First-principles data

| crystal | symmetry | system | method | remark | result | experiment |
|---|---|---|---|---|---|---|
| orthorhombic BaTe2O6 | No. 63 | - | r2SCAN+rVV10 | - | volume 14 Å³ per atom | - |
| trigonal LuCuS2 (0001) surface | No. 156 | - | DFT-r2SCAN | may be polar | specific surface energy 0.5 J/m² | - |
| monoclinic Hf2Ti3C4 | No. 12 | - | DFT-r2SCAN | - | median-to-maximum ratio of the plasma frequencies along the three principal axes 0.91; flat-surface absorptance averaged over the solar spectrum 52 %; daylight transmittance at a film thickness of 10 nm 30 %; LSPR quality factor −ε′/ε″ (λ = 633 nm) 0.00; R at 633 nm 46 %; difference in %R between polarizations (λ = 633 nm) 3 points | - |
| cubic LiNi2Si | No. 225 | - | DFT-r2SCAN | - | heat of formation -0.5 eV atom⁻¹ | - |
| trigonal Mg2In2Se5 | No. 164 | - | derived from AMSET without the carriers' screening of phonons (r2SCAN's bands fitted to HSE06's, with spin-orbit coupling), and from the phonons' Boltzmann equation (r2SCAN+rVV10) | - | dimensionless figure of merit at 600 K, optimised over electron concentration, with the phonon thermal conductivity scaled from 300 K 0.090 | - |
| CaNi2Ge2 | I4/mmm | (103) surface, no spin | DFT-r2SCAN | - | specific surface energy 1.1 J/m² | - |
| hexagonal ZrAuGa | No. 187 | - | DFT-PBEsol | - | modulus of rigidity 68 GPa; Young modulus 175 GPa | - |
| rhombohedral Mg2InSbO6 | No. 146 | - | DFT-HSE06 | - | calculated band gap 4.2 eV | - |
| cubic Y3GaC | No. 221 | - | DFT-r2SCAN | - | modulus of rigidity 71 GPa; Young modulus 167 GPa | - |
| orthorhombic Ag3AsS4 | No. 31 | - | DFT-r2SCAN | - | crystal density 4.84 g/cc; energy above the lowest-energy combination of other phases -2 meV atom⁻¹; cohesion energy 3.06 eV atom⁻¹ | - |
| Fe2Zn3 | I4/mmm | - | r2SCAN+rVV10 | - | crystal density 8.06 g/cc; energy above the lowest-energy combination of other phases 10 meV atom⁻¹; cohesion energy 2.99 eV atom⁻¹; N(E_F) 0.38 per eV per atom | - |
| orthorhombic Tm2AlS | No. 63 | - | DFT-r2SCAN | without scattering by electrons; metallic, and in good metals electrons carry most of the heat; the lattice part leaves out scattering by electrons, so may be too high | lattice thermal conductivity along the a axis at 300 K from the Boltzmann transport equation with r2SCAN 8.67 W m-1 K-1; κ_lat,b (300 K, BTE, r2SCAN) 5.71 W m-1 K-1; c-axis phonon thermal conductivity κ_ph at T = 300 K (Boltzmann transport equation, r²SCAN meta-GGA) 10.08 W m-1 K-1; directionally averaged lattice thermal conductivity κ_l at 300 K for a monoisotopic composition (Peierls–Boltzmann equation, r2SCAN) 8.16 W m-1 K-1; r2SCAN Boltzmann-transport lattice thermal conductivity κ_l along the best-conducting direction at 300 K 10.08 W m-1 K-1 | - |
| AlN | - | - | fully quasi-harmonic phonons in HSE06 (with r2SCAN's k-mesh correction) | - | average linear thermal expansion coefficient at 300 K (HSE06, full QHA) 2.9 10⁻⁶/K | linear thermal expansion coefficient 4.6 10⁻⁶/K (98% AlN ceramic) |
| orthorhombic Ho4BS3 | No. 65 | - | linear response in r2SCAN | - | dimensionless e-ph coupling constant 0.26 | - |
| monoclinic Sc2CoGeSi | No. 12 | - | Meep, on r2SCAN | - | wire-grid polarizer extinction ratio at 365 nm 26.7 dB; transmittance of the wire-grid polariser at a wavelength of 365 nm 65 % | - |
| YScSe3 | Pnma | - | DD-RSH-CAM with spin-orbit coupling | - | calculated DD-RSH-CAM E_g(min. direct) − E_g(fundamental) 0.27 eV | - |